Computed values

Task: estimate the r²SCAN result for the N_O–Y_Hf pair in ZrHfO4 (Pc) (polar orthorhombic phase, Hf and Zr in alternate (001) planes, charge +3, at a 3-fold site of O, C1 symmetry, atom: the defect's N, with 2 O, 2 Zr and 1 Y as neighbours).
Answer: highest single-atom vibrational wavenumber with all other atoms frozen 897 cm⁻¹, ν̃_E (intermediate-stiffness axis, all other atoms fixed) 795 cm⁻¹ and single-atom vibrational frequency in the softest direction with all other atoms frozen 436 cm⁻¹

Task: estimate the PBEsol at r2SCAN's lattice result for the Si_Hf–V_O pair in ferroelectric orthorhombic HfO2 (charge +1, at a 4-fold site of O, C1 symmetry, atom: the defect's Si, with 6 O as neighbours).
Answer: highest single-atom vibrational wavenumber with all other atoms frozen 499 cm⁻¹

Task: estimate the r²SCAN result for the N_O–Y_Zr pair in monoclinic ZrO2 (P21/c) (charge +3, at a 3-fold site of O, C1 symmetry, atom: the defect's N, with 2 O and 2 Zr as neighbours).
Answer: highest single-atom vibrational wavenumber with all other atoms frozen 915 cm⁻¹, ν̃_E (intermediate-stiffness axis, all other atoms fixed) 753 cm⁻¹ and single-atom vibrational frequency in the softest direction with all other atoms frozen 306 cm⁻¹

Task: estimate the RPBE at r2SCAN's lattice result for a N_Al center in wurtzite AlN (P63mc) (charge +1, Cs symmetry, atom: the defect's N, with 3 N as neighbours).
Answer: highest single-atom vibrational wavenumber with all other atoms frozen 659 cm⁻¹